Computed values

We ran DFT-r2SCAN on Gd2GaSbO7 (Imma, No. 74) and found that its electron effective mass m* is 0.39 m_0.
We ran r2SCAN+U+rVV10 on Ag5NiCl12 (C2/m) and found that its formation energy from the elements is -0.54 eV atom⁻¹.
When Ba12IrAg6 (R-3, No. 148) is calculated with DFT-r2SCAN, the average QTAIM atomic volume of Ba is 40.0 Å³, the average QTAIM atomic volume of Ir is 46.4 Å³ and the average QTAIM atomic volume of Ag is 56.2 Å³.
When CoIrZnGa (F-43m) is calculated with DFT-r2SCAN, the optical absorption per unit volume of a small spherical particle in water between 400 and 700 nm is 20 μm²/μm³ and the optical absorption per unit volume of a small spherical particle in water between 700 and 1350 nm is 4.3 μm²/μm³.